Calculated properties

crystal	symmetry	system	theory	result
ordered Mg0.5Cd0.5Se	#8	Cl substituting for Se (site 5 of 6), sublattice concentration 1/18	r2SCAN	a-axis length 15.84 angstrom; b-axis lattice constant 4.293 angstrom; unit-cell edge length c 10.20 angstrom; average nearest-neighbor distance at the 4-coordinate dopant site 2.771 angstrom; ΔV_atom/V_atom 1.195 %
Pd2AgSn	P4/mmm	-	r2SCAN	a-axis length 4.001 angstrom; unit-cell edge length c 8.433 angstrom
In7AsSb6	#8	-	r2SCAN	a-axis length 7.957 angstrom; b-axis lattice constant 4.594 angstrom; unit-cell edge length c 26.38 angstrom
ordered K0.5Na0.5PbBr3	#146	Al substituting for Pb (site 1 of 2), sublattice concentration 1/6	r2SCAN	a-axis length 7.704 angstrom; unit-cell edge length c 20.45 angstrom; average nearest-neighbor distance at the 6-coordinate dopant site 2.725 angstrom; ΔV_atom/V_atom -2.908 %
ordered LaPd2As1.5P0.5	#115	-	r2SCAN	a-axis length 4.447 angstrom; unit-cell edge length c 9.767 angstrom
GeSi3	Cmcm	Bi substituting for Ge, under +2.4% of biaxial strain in the (010) plane, 1 in 8	PBEsol	a-axis length 7.947 angstrom; b-axis lattice constant 10.86 angstrom; unit-cell edge length c 3.974 angstrom; average nearest-neighbor distance at the 4-coordinate dopant site 2.660 angstrom; ΔV_atom/V_atom 0.674 %
L12 Pt3Ag	Pm-3m	Ir substituting for Ag, 1 in 8	r2SCAN	a-axis length 3.961 angstrom; average nearest-neighbor distance at the 12-coordinate dopant site 2.766 angstrom; ΔV_atom/V_atom -0.474 %
Al4SnO7	#31	P substituting for O (site 4 of 4), sublattice concentration 1/28	HSE06	a-axis length 12.75 angstrom; b-axis lattice constant 5.237 angstrom; unit-cell edge length c 5.142 angstrom; average nearest-neighbor distance at the 3-coordinate dopant site 2.287 angstrom; ΔV_atom/V_atom 4.150 %
Ti6HfSiC4	#187	-	r2SCAN	a-axis length 3.071 angstrom; unit-cell edge length c 18.83 angstrom
Ba4FeBi3O12	Im-3m	-	r2SCAN	a-axis length 8.507 angstrom
Ir7Nb5	#25	Ta substituting for Nb (site 2 of 3), Ta doping level: 20%	r2SCAN	a-axis length 2.828 angstrom; b-axis lattice constant 13.70 angstrom; unit-cell edge length c 4.825 angstrom; average nearest-neighbor distance at the 12-coordinate dopant site 2.820 angstrom; ΔV_atom/V_atom 0.032 %
monoclinic VLaO4	-	Cd substituting for vanadium, sublattice concentration 1/4	HSE06	a-axis length 6.887 angstrom; b-axis lattice constant 7.245 angstrom; unit-cell edge length c 8.344 angstrom; average nearest-neighbor distance at the 4-coordinate dopant site 2.268 angstrom; ΔV_atom/V_atom 2.935 %
TiAsS4	#10	-	r2SCAN+D3(BJ)	a-axis length 5.736 angstrom; b-axis lattice constant 3.403 angstrom; unit-cell edge length c 6.095 angstrom; D_calc 3.504 g/cm^3; mean NN distance 2.427 angstrom; β (conventional cell) 90.53 °
AlIn6N7	#160	Sn substituting for Al, sublattice concentration 1/4	r2SCAN	a-axis length 3.488 angstrom; unit-cell edge length c 60.04 angstrom; average nearest-neighbor distance at the 4-coordinate dopant site 2.167 angstrom; ΔV_atom/V_atom 1.428 %
stannite ZnCu2SiTe4	-	Ir substituting for Zn, sublattice concentration 1/4	r2SCAN	a-axis length 6.006 angstrom; unit-cell edge length c 11.72 angstrom; average nearest-neighbor distance at the 4-coordinate dopant site 2.554 angstrom; ΔV_atom/V_atom -0.595 %
AlCo2Si	#225	-	r2SCAN	a-axis length 5.569 angstrom
In2ScYN4	#99	Sn substituting for In (site 1 of 2), sublattice concentration 1/8	r2SCAN	a-axis length 3.343 angstrom; unit-cell edge length c 9.234 angstrom; average nearest-neighbor distance at the 6-coordinate dopant site 2.306 angstrom; ΔV_atom/V_atom 0.080 %
Mo2LaRbO8	#126	Ba substituting for Rb, sublattice concentration 1/4	r2SCAN	a-axis length 6.253 angstrom; unit-cell edge length c 9.824 angstrom; average nearest-neighbor distance at the 8-coordinate dopant site 2.818 angstrom; ΔV_atom/V_atom -2.546 %
PbCl2	-	(001) surface slab, around 9 Å in thickness	rev-vdW-DF2	a-axis length 4.477 angstrom; b-axis lattice constant 7.530 angstrom; mean NN distance 2.832 angstrom; thickness between the outermost atoms 7.787 angstrom
MnCa2N3	#2	-	PBEsol	a-axis length 5.294 angstrom; b-axis lattice constant 5.635 angstrom; unit-cell edge length c 6.234 angstrom; D_calc 3.790 g/cm^3; mean NN distance 1.945 angstrom; minimum interatomic distance 1.698 angstrom
Cu4Ti3Ge2	#157	-	r2SCAN	a-axis length 6.159 angstrom; unit-cell edge length c 3.832 angstrom
rhombohedral BiBaO3	-	Na substituting for Ba, sublattice concentration 1/6	PBEsol	a-axis length 6.098 angstrom; unit-cell edge length c 14.85 angstrom; average nearest-neighbor distance at the 3-coordinate dopant site 2.492 angstrom; ΔV_atom/V_atom -2.674 %
In3Sc2Y2N7	#12	-	r2SCAN	a-axis length 5.754 angstrom; b-axis lattice constant 3.322 angstrom; unit-cell edge length c 18.89 angstrom
AuAgCl4	-	2D sheet	r2SCAN	a-axis length 4.137 angstrom; b-axis lattice constant 13.12 angstrom; thickness between the outermost atoms 2.956 angstrom